Simulation summary

| formula | symmetry | functional | result |
|---|---|---|---|
| rhombohedral Al4 In1 O12 Y3 | R3, rhombohedral | MACE-MPA-0 (machine-learned potential) | mean atomic volume 11 Å^3/atom |
| trigonal Al1 Ga2 In9 N12 | P31m, trigonal | PET-OMat-S (machine-learned potential) | bulk modulus B 128 GPa |